Relaxed structures from a DFT study of Si on In's site at the In core of the Lomer edge dislocation in InP (F-43m)

They can include metastable forms and reference structures, such as a clean host or a free molecule. Learned potentials proposed many of the starting structures, and made any amorphous part.

The defect in the dipole's cell (In279P280Si, charge +1), relaxed in r2SCAN:
560
Lattice="20.6708 -20.9767 -2.0937 20.6722 20.9767 2.0832 0 0 16.707" pbc="T T T"
In 20.745 -18.784 0
P 18.754 -17.254 -0.031
P 22.861 -17.254 -0.012
In 21.263 -12.773 -0.003
In 25.396 -12.8 -0.006
In 17.21 -12.652 -0.004
In 13.132 -12.448 -0.003
P 23.346 -11.264 -0.006
P 27.553 -11.35 -0.007
P 19.283 -11.206 -0.004
P 11.022 -11.096 -0.003
P 15.236 -11.104 -0.004
In 8.958 -6.922 -0.002
In 13.098 -6.922 -0.003
In 17.19 -6.834 -0.004
In 21.2 -6.742 -0.005
In 25.355 -6.736 -0.006
In 29.578 -6.653 -0.007
In 33.796 -6.655 -0.009
P 11.026 -5.539 -0.002
P 6.938 -5.437 -0.002
P 15.112 -5.436 -0.003
P 19.126 -5.229 -0.005
P 23.236 -5.226 -0.005
P 27.414 -5.175 -0.007
P 35.97 -5.175 -0.009
P 31.691 -5.06 -0.008
In 9.617 -1.22 -0.003
In 12.368 -1.212 -0.002
In 5.647 -0.88 -0.001
Si 1.495 -0.769 0
In 16.317 -0.847 -0.004
In 20.475 -0.767 -0.005
In 38.72 -0.762 -0.01
In 24.685 -0.734 -0.006
In 28.967 -0.645 -0.007
In 34.427 -0.646 -0.009
P 20.231 -20.212 2.083
In 19.015 -15.771 2.068
In 23.133 -15.782 2.089
P 21.113 -14.263 2.078
P 25.283 -14.315 2.08
P 17.132 -14.104 2.075
In 19.297 -9.757 2.085
In 23.363 -9.761 2.084
In 27.546 -9.798 2.082
In 11.024 -9.693 2.086
In 15.221 -9.699 2.085
P 8.923 -8.325 2.087
P 13.125 -8.328 2.086
P 17.273 -8.257 2.085
P 25.451 -8.258 2.082
P 21.314 -8.222 2.083
P 29.621 -8.208 2.081
In 11.028 -4.131 2.085
In 7.083 -4.027 2.087
In 14.978 -4.014 2.082
In 18.897 -3.766 2.084
In 23.014 -3.739 2.083
In 27.259 -3.662 2.082
In 36.114 -3.667 2.08
In 31.686 -3.51 2.08
P 9.078 -2.578 2.089
P 12.969 -2.571 2.078
P 5.278 -2.283 2.105
P 16.789 -2.28 2.084
P 20.88 -2.221 2.083
P 25.046 -2.206 2.083
P 38.343 -2.201 2.084
P 29.362 -2.114 2.082
P 34.024 -2.112 2.079
In 8.482 1.996 2.079
In 13.537 2.004 2.084
In 4.142 2.122 2.083
In 17.831 2.181 2.083
In 22.012 2.214 2.083
In 37.285 2.246 2.082
In 26.104 2.253 2.082
In 29.921 2.76 2.078
In 33.471 2.764 2.084
P 11.005 3.198 2.081
P 6.408 3.566 2.07
P 15.581 3.611 2.084
P 19.854 3.719 2.083
P 23.986 3.768 2.083
P 27.813 4.073 2.08
P 35.584 4.068 2.079
P 31.695 4.477 2.081
In 8.936 8 2.083
In 13.097 8.007 2.085
In 17.318 8.173 2.084
In 21.454 8.202 2.083
In 25.509 8.331 2.082
In 29.581 8.535 2.081
P 11.015 9.6 2.085
P 15.16 9.63 2.085
P 19.368 9.715 2.084
P 23.432 9.776 2.082
P 27.479 9.887 2.082
In 25.536 14.141 2.082
In 17.348 14.233 2.084
In 21.525 14.222 2.083
P 19.487 15.74 2.084
P 23.593 15.748 2.083
P 21.877 18.897 3.974
In 1.587 -0.732 4.133
In 19.706 17.267 4.123
In 23.833 17.256 4.126
In 20.71 -18.765 4.177
P 22.866 -17.265 4.171
P 18.732 -17.22 4.169
In 21.263 -12.781 4.169
In 25.398 -12.805 4.171
In 17.215 -12.662 4.166
In 13.133 -12.449 4.173
P 27.554 -11.352 4.169
P 23.347 -11.27 4.169
P 19.285 -11.211 4.17
P 11.023 -11.097 4.174
P 15.24 -11.11 4.17
In 8.954 -6.92 4.176
In 13.097 -6.922 4.175
In 17.188 -6.834 4.172
In 21.201 -6.743 4.172
In 25.356 -6.738 4.171
In 29.58 -6.653 4.169
In 33.801 -6.654 4.169
P 11.025 -5.538 4.174
P 6.935 -5.434 4.177
P 15.111 -5.434 4.171
P 19.126 -5.231 4.172
P 23.237 -5.227 4.171
P 27.414 -5.176 4.17
P 35.973 -5.173 4.169
P 31.693 -5.06 4.169
In 9.666 -1.228 4.177
In 12.403 -1.229 4.175
In 5.757 -0.849 4.191
In 16.325 -0.848 4.173
In 20.477 -0.767 4.172
In 24.685 -0.734 4.171
In 38.694 -0.732 4.176
In 28.965 -0.645 4.17
In 34.412 -0.645 4.171
P 7.949 0.616 4.181
P 14.112 0.618 4.173
P 3.771 0.723 4.191
P 18.292 0.738 4.172
P 22.485 0.769 4.171
P 26.699 0.83 4.171
P 36.685 0.828 4.169
P 30.576 1.379 4.17
P 32.809 1.381 4.17
In 11.015 4.797 4.169
In 6.636 5.079 4.161
In 15.389 5.103 4.173
In 19.591 5.193 4.172
In 23.713 5.235 4.171
In 27.696 5.509 4.169
In 35.691 5.505 4.168
In 31.691 5.832 4.169
P 8.905 6.425 4.166
P 13.119 6.44 4.173
P 17.433 6.667 4.173
P 21.604 6.729 4.172
P 25.597 6.899 4.17
P 29.586 7.142 4.17
P 33.801 7.134 4.168
In 11.018 11.164 4.173
In 15.166 11.179 4.174
In 19.353 11.215 4.172
In 23.422 11.22 4.171
In 27.496 11.288 4.173
P 17.267 12.725 4.175
P 25.44 12.73 4.172
P 13.092 12.769 4.174
P 21.404 12.758 4.174
In 25.51 14.178 6.241
P 19.504 15.792 6.232
P 23.571 15.804 6.225
P 20.234 -20.216 6.26
In 23.127 -15.784 6.26
In 19.004 -15.749 6.26
P 21.112 -14.257 6.26
P 25.283 -14.316 6.259
P 17.12 -14.089 6.261
In 19.297 -9.762 6.26
In 23.363 -9.765 6.259
In 27.548 -9.8 6.258
In 11.024 -9.693 6.262
In 15.225 -9.706 6.261
P 8.923 -8.325 6.263
P 13.129 -8.332 6.261
P 17.274 -8.26 6.26
P 25.451 -8.261 6.258
P 21.314 -8.226 6.259
P 29.621 -8.209 6.257
In 11.03 -4.131 6.263
In 7.077 -4.019 6.266
In 14.987 -4.02 6.262
In 18.901 -3.767 6.26
In 23.016 -3.74 6.259
In 27.26 -3.663 6.258
In 36.119 -3.659 6.258
In 31.686 -3.51 6.257
P 9.08 -2.577 6.264
P 12.979 -2.581 6.262
P 5.269 -2.279 6.269
P 16.793 -2.281 6.261
P 20.883 -2.221 6.26
P 25.046 -2.207 6.259
P 38.341 -2.207 6.257
P 29.362 -2.114 6.258
P 34.019 -2.114 6.257
In 8.522 2.01 6.267
In 13.547 2.006 6.263
In 4.225 2.189 6.276
In 17.835 2.182 6.261
In 22.012 2.215 6.26
In 26.102 2.253 6.259
In 37.281 2.251 6.258
In 29.915 2.763 6.258
In 33.465 2.765 6.259
P 11.027 3.209 6.263
P 6.467 3.606 6.265
P 15.588 3.614 6.262
P 19.856 3.72 6.261
P 23.985 3.77 6.261
P 27.808 4.076 6.259
P 35.576 4.071 6.257
P 31.69 4.478 6.259
In 8.938 8 6.257
In 13.099 8.008 6.261
In 17.32 8.175 6.261
In 21.454 8.205 6.261
In 25.507 8.332 6.259
In 29.581 8.535 6.259
P 11.017 9.6 6.26
P 15.161 9.632 6.263
P 19.369 9.719 6.262
P 23.432 9.779 6.261
P 27.479 9.886 6.261
In 21.521 14.25 6.251
In 17.372 14.262 6.25
In 20.71 -18.765 8.343
P 22.866 -17.265 8.348
In 25.398 -12.805 8.347
P 27.555 -11.351 8.348
P 23.347 -11.269 8.349
In 13.1 -6.923 8.349
In 17.192 -6.837 8.348
In 21.202 -6.744 8.347
In 25.356 -6.738 8.346
In 29.58 -6.654 8.346
In 33.8 -6.652 8.345
P 15.116 -5.438 8.35
P 19.128 -5.231 8.348
P 23.238 -5.228 8.347
P 27.414 -5.177 8.346
P 35.97 -5.173 8.344
P 31.691 -5.06 8.345
In 16.326 -0.849 8.349
In 20.478 -0.767 8.348
In 24.685 -0.735 8.347
In 38.696 -0.733 8.344
In 28.964 -0.645 8.346
In 34.412 -0.645 8.345
P 18.293 0.737 8.349
P 22.485 0.769 8.348
P 26.698 0.83 8.347
P 36.684 0.828 8.344
P 30.574 1.379 8.346
P 32.807 1.38 8.346
In 19.593 5.195 8.35
In 23.712 5.237 8.349
In 27.694 5.512 8.348
In 35.687 5.508 8.345
In 31.687 5.835 8.348
P 25.595 6.902 8.35
P 33.797 7.136 8.346
In 15.173 11.189 8.347
In 19.356 11.227 8.346
In 23.419 11.234 8.345
In 27.486 11.303 8.341
P 17.273 12.741 8.343
P 21.403 12.776 8.343
P 25.431 12.753 8.334
In 23.827 17.226 8.343
In 19.71 17.251 8.342
P 21.845 18.774 8.309
P 18.732 -17.22 8.351
In 21.262 -12.781 8.351
In 17.213 -12.661 8.356
In 13.131 -12.447 8.351
P 19.284 -11.21 8.351
P 11.021 -11.095 8.352
P 15.239 -11.109 8.353
In 8.957 -6.92 8.351
P 11.028 -5.54 8.35
P 6.938 -5.437 8.351
In 9.666 -1.227 8.351
In 12.403 -1.23 8.351
In 1.576 -0.763 8.353
In 5.745 -0.843 8.352
P 7.949 0.618 8.352
P 14.115 0.616 8.35
P 3.765 0.731 8.353
In 11.027 4.805 8.352
In 6.659 5.104 8.352
In 15.394 5.106 8.351
P 8.922 6.44 8.352
P 13.127 6.446 8.352
P 17.437 6.67 8.351
P 21.604 6.732 8.351
P 29.582 7.145 8.35
In 11.019 11.162 8.351
P 13.092 12.769 8.351
P 20.23 -20.212 10.437
In 23.133 -15.782 10.43
P 21.112 -14.262 10.441
P 25.283 -14.315 10.438
P 17.131 -14.103 10.447
In 19.296 -9.757 10.437
In 23.363 -9.761 10.434
In 27.547 -9.798 10.435
In 11.023 -9.692 10.44
In 15.221 -9.698 10.438
P 8.922 -8.324 10.44
P 13.125 -8.327 10.439
P 17.273 -8.256 10.439
P 25.451 -8.258 10.435
P 21.314 -8.222 10.436
P 29.622 -8.208 10.435
In 11.03 -4.132 10.439
In 7.077 -4.019 10.437
In 14.987 -4.021 10.438
In 18.901 -3.768 10.437
In 23.015 -3.74 10.435
In 27.259 -3.663 10.434
In 36.118 -3.66 10.431
In 31.686 -3.51 10.433
P 9.08 -2.577 10.437
P 12.979 -2.582 10.44
P 5.269 -2.279 10.435
P 16.793 -2.282 10.438
P 20.883 -2.222 10.437
P 25.046 -2.207 10.435
P 38.341 -2.207 10.43
P 29.361 -2.115 10.434
P 34.019 -2.114 10.432
In 8.522 2.01 10.437
In 13.547 2.005 10.438
In 4.225 2.189 10.43
In 17.835 2.181 10.437
In 22.012 2.214 10.436
In 26.102 2.253 10.436
In 37.281 2.251 10.43
In 29.914 2.762 10.435
In 33.466 2.763 10.433
P 11.026 3.209 10.439
P 6.466 3.606 10.44
P 15.588 3.613 10.438
P 19.856 3.719 10.437
P 23.985 3.769 10.436
P 27.808 4.075 10.435
P 35.576 4.071 10.433
P 31.69 4.477 10.434
In 8.939 8 10.446
In 13.103 8.013 10.441
In 17.323 8.18 10.438
In 21.454 8.211 10.437
In 25.506 8.34 10.436
In 29.572 8.546 10.435
P 11.018 9.601 10.442
P 15.166 9.64 10.439
P 19.371 9.728 10.438
P 23.431 9.79 10.436
P 27.471 9.902 10.436
In 21.519 14.248 10.437
In 25.525 14.156 10.435
In 17.365 14.254 10.438
P 19.488 15.771 10.437
P 23.589 15.769 10.436
In 19.014 -15.771 10.452
In 20.745 -18.784 12.52
P 22.861 -17.254 12.53
In 21.263 -12.773 12.523
In 25.396 -12.8 12.523
In 17.211 -12.652 12.526
In 13.132 -12.448 12.527
P 23.347 -11.264 12.524
P 27.554 -11.349 12.524
P 19.283 -11.206 12.526
P 11.022 -11.097 12.528
P 15.236 -11.104 12.526
In 8.954 -6.919 12.528
In 13.096 -6.92 12.528
In 17.188 -6.833 12.528
In 21.2 -6.742 12.525
In 25.355 -6.736 12.523
In 29.579 -6.652 12.523
In 33.801 -6.653 12.522
P 11.024 -5.537 12.529
P 6.934 -5.434 12.526
P 15.111 -5.433 12.531
P 19.126 -5.23 12.526
P 23.237 -5.226 12.524
P 27.414 -5.176 12.523
P 35.973 -5.172 12.52
P 31.693 -5.06 12.523
In 9.666 -1.228 12.525
In 12.403 -1.23 12.527
In 5.756 -0.849 12.513
In 16.324 -0.849 12.526
In 20.477 -0.767 12.525
In 24.685 -0.735 12.524
In 38.694 -0.732 12.511
In 28.964 -0.645 12.522
In 34.412 -0.645 12.519
P 7.948 0.616 12.523
P 14.112 0.617 12.527
P 3.771 0.722 12.515
P 18.292 0.737 12.525
P 22.484 0.769 12.524
P 26.699 0.829 12.524
P 36.685 0.828 12.519
P 30.576 1.378 12.522
P 32.809 1.38 12.521
In 11.016 4.798 12.532
In 6.637 5.079 12.543
In 15.39 5.104 12.526
In 19.592 5.195 12.525
In 23.712 5.236 12.524
In 27.695 5.511 12.523
In 35.69 5.506 12.522
In 31.689 5.834 12.521
P 8.905 6.426 12.536
P 13.12 6.441 12.528
P 17.434 6.669 12.525
P 21.604 6.732 12.523
P 25.596 6.901 12.522
P 29.583 7.144 12.52
P 33.8 7.135 12.522
In 11.02 11.166 12.529
In 15.173 11.19 12.53
In 19.356 11.228 12.528
In 23.419 11.234 12.527
In 27.485 11.303 12.53
P 17.274 12.741 12.533
P 13.093 12.771 12.528
P 21.403 12.777 12.53
P 25.43 12.753 12.537
In 23.827 17.226 12.529
In 19.71 17.251 12.532
P 18.753 -17.253 12.551
In 1.586 -0.732 12.574
P 21.845 18.774 12.564
P 20.407 -20.331 14.614
In 23.129 -15.768 14.613
In 19.008 -15.746 14.614
P 25.282 -14.31 14.612
P 21.11 -14.25 14.613
P 17.121 -14.09 14.615
In 19.297 -9.757 14.614
In 23.362 -9.759 14.613
In 27.546 -9.797 14.612
In 11.024 -9.693 14.616
In 15.221 -9.698 14.615
P 8.923 -8.325 14.616
P 13.125 -8.328 14.615
P 17.273 -8.257 14.615
P 25.451 -8.257 14.612
P 21.314 -8.221 14.614
P 29.62 -8.208 14.611
In 11.027 -4.13 14.618
In 7.083 -4.027 14.616
In 14.978 -4.014 14.619
In 18.897 -3.766 14.614
In 23.014 -3.739 14.613
In 27.259 -3.662 14.611
In 36.114 -3.667 14.609
In 31.686 -3.51 14.611
P 9.077 -2.577 14.612
P 12.969 -2.571 14.624
P 5.277 -2.283 14.6
P 16.789 -2.28 14.615
P 20.88 -2.221 14.614
P 25.045 -2.207 14.613
P 38.342 -2.201 14.603
P 29.362 -2.114 14.611
P 34.024 -2.112 14.61
In 8.482 1.996 14.624
In 13.537 2.004 14.615
In 4.142 2.122 14.623
In 17.832 2.182 14.613
In 22.012 2.215 14.613
In 37.285 2.246 14.605
In 26.104 2.253 14.612
In 29.92 2.76 14.613
In 33.47 2.765 14.607
P 11.005 3.198 14.62
P 6.408 3.566 14.634
P 15.581 3.611 14.614
P 19.854 3.719 14.613
P 23.986 3.769 14.612
P 27.812 4.073 14.611
P 35.584 4.069 14.611
P 31.694 4.477 14.609
In 8.936 8 14.619
In 13.098 8.008 14.615
In 17.319 8.175 14.614
In 21.453 8.204 14.612
In 25.507 8.333 14.611
In 29.58 8.535 14.61
P 11.016 9.6 14.617
P 15.16 9.631 14.614
P 19.368 9.719 14.612
P 23.431 9.779 14.61
P 27.479 9.886 14.61
In 21.521 14.25 14.622
In 25.51 14.178 14.629
In 17.371 14.262 14.626
P 19.504 15.792 14.641
P 23.57 15.805 14.647
P 3.491 0.557 16.707
P 7.859 0.6 16.705
P 14.101 0.616 16.703
P 18.288 0.737 16.702
P 22.484 0.769 16.701
P 26.701 0.83 16.701
P 36.727 0.823 16.697
P 30.587 1.373 16.699
P 32.823 1.383 16.699
In 11.013 4.798 16.704
In 6.635 5.081 16.706
In 15.388 5.103 16.703
In 19.59 5.193 16.702
In 23.713 5.234 16.701
In 27.696 5.509 16.699
In 35.69 5.506 16.698
In 31.69 5.832 16.699
P 8.903 6.426 16.705
P 13.117 6.44 16.703
P 17.432 6.666 16.702
P 21.603 6.729 16.701
P 25.597 6.898 16.699
P 29.585 7.142 16.699
P 33.799 7.135 16.699
In 11.017 11.164 16.704
In 15.165 11.179 16.702
In 19.353 11.215 16.702
In 23.422 11.22 16.7
In 27.496 11.288 16.698
P 17.267 12.725 16.701
P 25.439 12.73 16.698
P 13.091 12.769 16.703
P 21.404 12.758 16.699
In 23.832 17.257 16.747
In 19.704 17.265 16.751
P 21.876 18.897 16.899
